Calculated properties

- La₃CuGeS₇ [P6₃, hexagonal]: r2SCAN rigidity modulus 33.9 GPa, modulus of elasticity 86.4 GPa, Poisson's ratio ν 0.28, crystal density 4.69 g/cm3, hydrostatic bulk modulus 64.3 GPa, universal elastic anisotropy (AU) 0.10
- Y₆Ge₂SiSe₃ [C2/m, monoclinic]: r²SCAN+rVV10 rigidity modulus 47.4 GPa, modulus of elasticity 117 GPa, Poisson's ratio ν 0.23, crystal density 5.28 g/cm3, hydrostatic bulk modulus 72.4 GPa, universal elastic anisotropy (AU) 0.65
- Y₆Pd₁₃Ga₄ [Im3̄m, cubic]: r2SCAN rigidity modulus 45.2 GPa, modulus of elasticity 121 GPa, Poisson's ratio ν 0.34, crystal density 8.57 g/cm3, hydrostatic bulk modulus 125 GPa, universal elastic anisotropy (AU) 0.53
- LiH₂C₅O₄ [P1̄, triclinic]: r2SCAN rigidity modulus 11.4 GPa, modulus of elasticity 28.4 GPa, Poisson's ratio ν 0.25, crystal density 1.76 g/cm3, hydrostatic bulk modulus 11.9 GPa, universal elastic anisotropy (AU) 5.9
- Ti₂Co₄GaAl [P4/mmm, tetragonal]: r2SCAN rigidity modulus 117 GPa, modulus of elasticity 288 GPa, Poisson's ratio ν 0.23, crystal density 7.22 g/cm3, hydrostatic bulk modulus 175 GPa, universal elastic anisotropy (AU) 0.22
- MgZr₂Cu₆ [P6/mmm, hexagonal]: r2SCAN rigidity modulus 37.1 GPa, modulus of elasticity 100 GPa, Poisson's ratio ν 0.35, crystal density 7.29 g/cm3, hydrostatic bulk modulus 104 GPa, universal elastic anisotropy (AU) 0.36
- W4O4(PO4)5 [Cc]: r²SCAN+U rigidity modulus 34.5 GPa, modulus of elasticity 85.6 GPa, Poisson's ratio ν 0.24, crystal density 4.44 g/cm3, hydrostatic bulk modulus 52.3 GPa, universal elastic anisotropy (AU) 1.5
- CuZrSnS4 [Imma]: r2SCAN rigidity modulus 32.8 GPa, modulus of elasticity 85.4 GPa, Poisson's ratio ν 0.30, crystal density 4.51 g/cm3, hydrostatic bulk modulus 72.3 GPa, universal elastic anisotropy (AU) 0.25
- La₂Pd₆In [P3̄m1, trigonal]: r2SCAN rigidity modulus 30.9 GPa, modulus of elasticity 84.5 GPa, Poisson's ratio ν 0.37, crystal density 9.48 g/cm3, hydrostatic bulk modulus 104 GPa, universal elastic anisotropy (AU) 0.85
- Au3O4 [P21/c]: r2SCAN rigidity modulus 31.3 GPa, modulus of elasticity 84.0 GPa, Poisson's ratio ν 0.34, crystal density 11.1 g/cm3, hydrostatic bulk modulus 77.8 GPa, universal elastic anisotropy (AU) 1.5
- Ta₂V₃Mn [P6₃/mmc, hexagonal]: r2SCAN rigidity modulus 95.1 GPa, modulus of elasticity 251 GPa, Poisson's ratio ν 0.32, crystal density 10.9 g/cm3, hydrostatic bulk modulus 228 GPa, universal elastic anisotropy (AU) 0.03
- NaCeS₂ [R3̄m, rhombohedral]: r2SCAN rigidity modulus 26.4 GPa, modulus of elasticity 65.5 GPa, Poisson's ratio ν 0.24, crystal density 3.79 g/cm3, hydrostatic bulk modulus 40.5 GPa, universal elastic anisotropy (AU) 0.38